Crystal  Symmetry  System  experimental value  Theory  Theoretical VBM–CBM gap [eV]
ZnTiO3 (zinc metatitanate)  Cmc2_1, no. 36  -  ZnTiO3 (R-3): band gap 3.1 eV  HSE  4.12
SrPtO3(11-20) surface  R-3, no. 148  slab thickness = 11.1 Å  -  HSEsol+SOC  2.10